Calculated properties

- a-InGaZnO (In:Ga:Zn = 3:2:1), O atom (bonded to 1 In, 1 Ga and 1 Zn at 1.85 to 2.17 Å), melt-quench model no. 4, without defects: r²SCAN (remark: such values missed their lab check; a learned potential made the glass) oxygen-17 quadrupolar coupling C_Q 5.57 MHz, electric field gradient asymmetry parameter 0.44
- non-crystalline Ga-Zn oxide of metal composition Ga:Zn = 1:5, O atom (bonded to 4 Zn; 2.41 Å from the defect) at an O vacancy (charge 0; the missing O was bonded to 1 Ga and 3 Zn; nearest metals Ga at 1.5 Å, Zn at 1.6 Å, Zn at 2.7 Å, Zn at 2.8 Å and Zn at 3.1 Å): HSE06 on r2SCAN geometries (remark: such values missed their lab check; a learned potential made the glass) oxygen-17 quadrupolar coupling C_Q -3.30 MHz
- a-InGaZnO (In:Ga:Zn = 1:4:1), O atom (bonded to 2 In and 2 Ga; 3.51 Å from the defect) at an O vacancy (charge 0; the missing O was bonded to 1 In, 1 Ga and 2 Zn; nearest metals Zn at 1.7 Å, In at 1.7 Å, Zn at 1.8 Å, Ga at 2.4 Å and Ga at 3.6 Å): HSE06 on r2SCAN geometries (remark: such values missed their lab check; a learned potential made the glass) oxygen-17 quadrupolar coupling C_Q -3.07 MHz
- non-crystalline Ga-Zn oxide of metal composition Ga:Zn = 1:1, O atom (bonded to 1 Ga and 2 Zn; 2.60 Å from the defect) at interstitial H (charge -1; as H on metal; nearest metals Zn at 1.7 Å, Ga at 1.8 Å, Zn at 2.6 Å, Ga at 2.7 Å and Zn at 2.7 Å): HSE06 on r2SCAN geometries (remark: such values missed their lab check; a learned potential made the glass; usually not the lowest form at this charge; the sign means little, as η is near 1) oxygen-17 quadrupolar coupling C_Q -3.59 MHz
- amorphous In-Ga-Zn oxide (In:Ga:Zn = 1:3:6), O atom (bonded to 1 In and 2 Zn; to 1 In, 1 Ga and 2 Zn without the defect; 3.18 Å from the defect) at interstitial H (charge -1; as H on metal; nearest metals Zn at 1.6 Å, Zn at 1.8 Å, Zn at 2.6 Å, Ga at 2.9 Å and Ga at 3.4 Å): LAK on r2SCAN geometries (remark: such values missed their lab check; a learned potential made the glass; usually not the lowest form at this charge; includes a lasting rearrangement of the glass) oxygen-17 quadrupolar coupling C_Q -2.64 MHz
- amorphous-phase In2O3, O atom (bonded to 4 In; 3.04 Å from the defect) at an O vacancy (charge +2; the missing O was bonded to 3 In; nearest metals In at 2.3 Å, In at 2.3 Å, In at 2.6 Å, In at 3.0 Å and In at 3.5 Å): HSE06 on r2SCAN geometries (remark: such values missed their lab check; a learned potential made the glass; includes a lasting rearrangement of the glass) oxygen-17 quadrupolar coupling C_Q 2.45 MHz
- non-crystalline In-Ga oxide of metal composition In:Ga = 1:5, O atom (bonded to 3 Ga at 1.83 to 2.12 Å), melt-quench model no. 3, without defects: HSE06 on r2SCAN geometries (remark: such values missed their lab check; a learned potential made the glass) oxygen-17 quadrupolar coupling C_Q 4.79 MHz
- a-InGaZnO (In:Ga:Zn = 2:1:3), O atom (bonded to 1 In and 2 Ga; 3.11 Å from the defect) at interstitial H (charge +1; as a hydroxyl; nearest metals Ga at 2.4 Å, Zn at 2.6 Å, Zn at 2.7 Å, In at 2.7 Å and Ga at 3.0 Å): r²SCAN (remark: such values missed their lab check; a learned potential made the glass) oxygen-17 quadrupolar coupling C_Q 5.04 MHz, electric field gradient asymmetry parameter 0.34
- non-crystalline In-Zn oxide of metal composition In:Zn = 1:5, O atom (bonded to 1 In and 2 Zn at 1.97 to 2.08 Å), melt-quench model no. 6, without defects: r²SCAN (remark: such values missed their lab check; a learned potential made the glass) oxygen-17 quadrupolar coupling C_Q 3.03 MHz, electric field gradient asymmetry parameter 0.52
- non-crystalline Ga-Zn oxide of metal composition Ga:Zn = 2:1, O atom (bonded to 3 Ga; 2.99 Å from the defect) at an O vacancy (charge 0; the missing O was bonded to 2 Ga and 1 Zn; nearest metals Ga at 1.4 Å, Ga at 1.7 Å, Zn at 2.1 Å, Ga at 3.5 Å and Ga at 3.8 Å): LAK on r2SCAN geometries (remark: such values missed their lab check; a learned potential made the glass) oxygen-17 quadrupolar coupling C_Q 4.37 MHz
- a-InGaZnO (In:Ga:Zn = 10:1:1), O atom (bonded to 4 In; 3.31 Å from the defect) at an O vacancy (charge 0; the missing O was bonded to 3 In and 1 Ga; nearest metals Ga at 1.7 Å, In at 1.9 Å, In at 2.4 Å, In at 2.9 Å and In at 3.5 Å): LAK on r2SCAN geometries (remark: such values missed their lab check; a learned potential made the glass) oxygen-17 quadrupolar coupling C_Q 3.38 MHz
- a-InGaZnO (In:Ga:Zn = 5:1:6), O atom (bonded to 1 In and 3 Zn; 3.92 Å from the defect) at interstitial H (charge +1; as a hydroxyl; nearest metals Zn at 2.5 Å, Zn at 2.5 Å, Zn at 2.5 Å, Zn at 2.6 Å and Zn at 2.8 Å): HSE06 on r2SCAN geometries (remark: such values missed their lab check; a learned potential made the glass; includes a lasting rearrangement of the glass) oxygen-17 quadrupolar coupling C_Q 1.28 MHz